Calculated properties

| Formula | Symmetry | System | Theory | Remark | Surface energy γ [J/m^2] |
|---|---|---|---|---|---|
| FeCo8 (631) surface | I4/mmm | - | r2SCAN meta-GGA | - | 2.75 |
| Rb6Au2Se (10-17) surface | R-3m | - | r²SCAN+rVV10 | perhaps lowered by a distortion | 0.12 |
| Mg2RhCu3 (11-20) surface | R-3m | - | r2SCAN meta-GGA | - | 1.56 |
| TiWP2 | Imm2 | (015) surface | r2SCAN meta-GGA | - | 2.32 |
| MnNi3Ga (010) surface | C2/c | - | r2SCAN meta-GGA | - | 2.03 |
| GeSi7 (310) surface | P-43m | - | r²SCAN+rVV10 | - | 1.65 |
| K2AgF4 (11-2) surface | P21/c | - | r2SCAN meta-GGA | - | 0.31 |
| Sb3AsS6 (012) surface | Pmc21 | - | r²SCAN+rVV10 | - | 0.29 |
| ZrMnSi (101) surface | Pnma | - | r2SCAN meta-GGA | - | 2.20 |
| V3Zn2N | P4132 | (110) surface | r2SCAN meta-GGA | - | 2.58 |
| Ni2O(SO4) | C2/m | (100) facet | r²SCAN+U | - | 0.58 |
| CdVO3 (011) surface | Pnma | - | r2SCAN meta-GGA | - | 0.76 |
| MgGa2SnN4 (111) surface | I-42m | - | r2SCAN meta-GGA | may be polar | 2.25 |
| HgZn2Te3 (101) surface | Cc | - | r²SCAN+rVV10 | - | 0.37 |
| ZrCo6Ge6 (11-21) surface | P6/mmm | spin-unpolarized | r2SCAN meta-GGA | - | 1.86 |
| ErNi3Si (101) surface | I4mm | spin-unpolarized | r2SCAN meta-GGA | - | 1.97 |
| pyrite-type MgSe2 (100) surface | - | - | r²SCAN+rVV10 | - | 0.52 |
| Ca3Pd6Bi5 | Immm | (123) surface | r2SCAN meta-GGA | - | 0.65 |
| Ag2HgSiTe3Se (110) surface | Cm | - | r²SCAN+rVV10 | - | 0.36 |
| Hf2Ta2Al3 (21-30) surface | P6/mmm | - | r2SCAN meta-GGA | - | 2.27 |
| Sc6Te2Se | P-62m | (11-20) surface | r2SCAN meta-GGA | - | 1.05 |
| Ga3AlP4 (001) surface | I-42m | - | r2SCAN meta-GGA | - | 1.24 |
| Ca3SbN (110) surface | Pm-3m | - | r²SCAN+rVV10 | may be polar | 1.83 |
| CdIn2GeN4 (102) surface | I-42m | - | r²SCAN+rVV10 | - | 1.83 |
| Ca3HgBi2 (01-13) surface | P-3m1 | - | r2SCAN meta-GGA | - | 0.53 |
| Pb3CdSe4 (110) surface | Pm-3m | - | r²SCAN+rVV10 | - | 0.41 |
| CF4 (111) surface | C2/c | - | r²SCAN+D4 | - | 0.07 |
| B2 MnRh (210) surface | - | - | r2SCAN meta-GGA | - | 2.17 |
| Cu3NiCr8S16 | R3m | (11-26) surface | r2SCAN meta-GGA | - | 0.86 |
| NbMo5 | Cmmm | (100) surface | r2SCAN meta-GGA | - | 2.95 |
| TiGeSi (130) surface | C2/c | - | r2SCAN meta-GGA | - | 1.52 |
| SnVO4 | Cmmm | (021) surface | r2SCAN meta-GGA | - | 0.75 |